Compound	Space group	Method	Cell volume per atom [Å^3/atom]
orthorhombic Ti₃V	Cmcm	PET-MAD-S 1.6 (machine-learned potential)	16.3